Computed values

- InVSe2 in P-6m2: DFT-r2SCAN (remark: without LO-TO splitting) maximum zone-center phonon frequency (no LO-TO splitting) 378 cm-1